Crystal  Symmetry  Case  Method  Lowest optical phonon at the zone centre (negative if imaginary) [cm⁻¹]
Pb<sub>3</sub>SeTe<sub>2</sub>  P-3m1  -  optPBE-vdW  24.23
CaGeSe2O8  R-3m  -  MACE-MPA-0 (machine-learned potential)  -131.6
C4H5N3Se  P-1  at 4.5 GPa  PET-OMat-S+D3(BJ) (machine-learned potential)  88.60
HfTiNi<sub>2</sub>Si<sub>2</sub>  R3m  -  MACE-MPA-0+D3(BJ) (machine-learned potential)  122.6
Ir<sub>7</sub>Ga  Fm-3m  -  GFN1-xTB (tight binding)  70.85
Sc3Zn2In  P4/mmm  -  PET-OMat-S (machine-learned potential)  85.47
BaCaBi  P4/nmm  -  HSE06  28.13
TiMo6Cr  Cmmm  -  PBEsol  163.0
Y<sub>4</sub>SbTe<sub>3</sub>  Cmmm  -  SevenNet-l3i5 (machine-learned potential)  -44.24
Pd<sub>4</sub>In<sub>3</sub>  R-3  -  PBEsol  40.16
BiSbSeTe<sub>2</sub>  C2  -  PET-OMAD-S (machine-learned potential)  30.47
CuCoPtPd  Pmmm  -  PBEsol  122.7